Computed values

NaKRbAs [P63mc] was studied in LDA (remark: without LO-TO splitting), where its highest Γ-point phonon frequency equals 165 1/cm.
Within GGA-PBEsol, Zr2ScLiO6 [R3] (remark: without LO-TO splitting) is found to have a highest Γ-point phonon frequency of 738 1/cm.
ZrVS2Se2 [P-6m2] was studied in rVV10 (remark: without LO-TO splitting), where its highest Γ-point phonon frequency equals 340 1/cm.
Within PET-OMat-S (machine-learned potential), InRb2AsBr6 [R-3] (remark: without LO-TO splitting) is found to have a highest Γ-point phonon frequency of 151 1/cm.
PbSrSSe [R3m] was studied in MACE-MPA-0 (machine-learned potential) (remark: without LO-TO splitting), where its highest Γ-point phonon frequency equals 190 1/cm.
Within PET-OMat-S (machine-learned potential), NiPtLa2 [Pmc21] (remark: without LO-TO splitting) is found to have a highest Γ-point phonon frequency of 125 1/cm.
Within GFN1-xTB (tight binding), Ge3Si [P21/m] (under biaxial strain of -2% in the (001) plane) (remark: without LO-TO splitting) is found to have a highest Γ-point phonon frequency of 446 1/cm.
Li2AlGaTe4 [Pc] was studied in PET-OMat-S (machine-learned potential) (remark: without LO-TO splitting), where its highest Γ-point phonon frequency equals 327 1/cm.
Within PET-OMat-S (machine-learned potential), Zn6MgTe7 [R3m] (remark: without LO-TO splitting) is found to have a highest Γ-point phonon frequency of 276 1/cm.
Within SevenNet-0 (machine-learned potential), Sr6CSCl6 [P4/mmm] (remark: without LO-TO splitting) is found to have a highest Γ-point phonon frequency of 420 1/cm.
Cu4Co4TaTi3 [Pmm2] was studied in EAM (force field) (remark: without LO-TO splitting), where its highest Γ-point phonon frequency equals 314 1/cm.
PdSrBr6 [R-3m] was studied in PET-MAD-S 1.6 (machine-learned potential) (remark: without LO-TO splitting), where its highest Γ-point phonon frequency equals 234 1/cm.
hexagonal La2O2S (under biaxial strain of +4.5% in the (0001) plane) was studied in LDA (remark: without LO-TO splitting), where its highest Γ-point phonon frequency equals 438 1/cm.
Sn7C2Si5 [R3m] was studied in PET-OMAD-S (machine-learned potential) (remark: without LO-TO splitting), where its highest Γ-point phonon frequency equals 703 1/cm.
Within rev-vdW-DF2, NbSiC2 [R3m] (remark: without LO-TO splitting) is found to have a highest Γ-point phonon frequency of 855 1/cm.
Within GGA-PBEsol, Tl3PoF [Pm-3m] (remark: without LO-TO splitting) is found to have a highest Γ-point phonon frequency of 140 1/cm.
Within GGA-PBEsol, GaInSc4C2 [R-3m] (remark: without LO-TO splitting) is found to have a highest Γ-point phonon frequency of 530 1/cm.
Ga2Ru3B2 [Cmmm] was studied in HSE06 (remark: without LO-TO splitting), where its highest Γ-point phonon frequency equals 816 1/cm.
Within rev-vdW-DF2, ScSeF [C2/m] (remark: without LO-TO splitting) is found to have a highest Γ-point phonon frequency of 379 1/cm.
C4H4N8O2 [P21/c] (at 4.5 GPa) was studied in PET-OMAD-S+D3(BJ) (machine-learned potential) (remark: without LO-TO splitting), where its highest Γ-point phonon frequency equals 3211 1/cm.
AlCu8 [I4/mmm] was studied in GGA-PBEsol (remark: without LO-TO splitting), where its highest Γ-point phonon frequency equals 304 1/cm.
NaNCO [R3m] (under biaxial strain of -1.2% in the (0001) plane) was studied in GGA-PBEsol (remark: without LO-TO splitting), where its highest Γ-point phonon frequency equals 2275 1/cm.
Within GGA-PBEsol, Ni2CuSn3 [R-3c] (remark: without LO-TO splitting) is found to have a highest Γ-point phonon frequency of 259 1/cm.
Within PET-MAD-S 1.6 (machine-learned potential), AgRaSF [P4/nmm] (remark: without LO-TO splitting) is found to have a highest Γ-point phonon frequency of 272 1/cm.